Simulation summary

At the DFT (PBEsol) level, FeMn₂Pt₃ (Pmmm) (remark: not the ground state; doubtful) shows a ΔHf of -0.21 eV atom⁻¹. According to DFT-LDA, Pt₃S₂Se₈Zr₂ (P3̄m1) has an average DOS within approximately ±0.4 eV of the Fermi level of 0.209 states/eV per atom.